First-principles data

| formula | symmetry | theory | remark | result |
|---|---|---|---|---|
| LaPd2In4 | Pnma | DFT (r2SCAN) | - | nearest-neighbour bond length d(Pd–In) 2.73 Å; nearest-neighbour bond length d(La–In) 3.27 Å |
| AgSbSe2 | Cm | r2SCAN+rVV10 | - | interband part of Im ε(ω) at a photon energy of 0.5 eV 25; interband part of Im ε(ω) at a photon energy of 0.75 eV 30; interband part of Im ε(ω) at a photon energy of 1 eV 37; interband part of Im ε(ω) at a photon energy of 1.25 eV 34; interband part of Im ε(ω) at a photon energy of 1.5 eV 30; interband part of Im ε(ω) at a photon energy of 2 eV 18 |
| hexagonal intermetallic Mg3Ru2ZnSn3 | P-62m | DFT (r2SCAN) | - | N(E_F) including spin-orbit coupling 0.29 per eV per atom |
| NZP-type BaO24P6Ti4 | - | r2SCAN shifted to the HSE06 gap | - | ordinary index n_o at 589 nm (E ⊥ c) 1.86; index of refraction along c at a wavelength of 589 nm 1.88 |
| triclinic C44H24N4 | P-1 | r2SCAN+rVV10 | - | volume 10 Å3/atom |
| orthorhombic intermetallic FeAl | Cmmm | DFT (r2SCAN) | - | mean Fe Bader volume 16.5 Å3; mean Al Bader volume 9.0 Å3 |
| cubic intermetallic ScHfCoRh | F-43m | DFT (r2SCAN) | - | electron occupation of the 4d subshell per rhodium atom 8.3; normalized first moment of the occupied Rh 4d projected density of states about E_F -3.31 eV |
| hexagonal intermetallic DyV6Sn6 | P6/mmm | DFT (r2SCAN) | metallic, and in good metals electrons carry most of the heat | Pugh's ratio B/G 1.46; longitudinal sound velocity 5.49 km s⁻¹; shear wave velocity 3.28 km s⁻¹; average sound velocity 3.63 km s⁻¹; Debye temperature (Θ_D) 410 K; amorphous limit of the lattice thermal conductivity 0.96 W/(m K) |
| orthorhombic AsBrHg2 | Pmma | r2SCAN+rVV10 shifted to the HSE06 gap | - | refractive index n_a at 589 nm 2.78; refractive index along the b axis at 589 nm 4.96; index of refraction along c at a wavelength of 589 nm 3.12 |
| orthorhombic Bi3Br2O4Rb | Amm2 | r2SCAN+SOC | - | valence-band spin splitting Δ_v 20 meV; conduction-band spin splitting 210 meV; CB spin-splitting coefficient α 1.4 eV Å |
| tetragonal intermetallic HfFePd6 | P4/mmm | DFT (r2SCAN) | - | magnitude of the spin contribution to the iron magnetic moment in the presence of SOC 3.66 μ_B; total spin magnetic moment with spin-orbit coupling 4.54 μB per formula unit |
| monoclinic F11O5Sb7 | C2 | DFT (r2SCAN) | - | effective mass of holes in the a direction 7.0 m0; m_h* (⊥ ab plane) 15 m0; hole effective mass along b 17 m0 |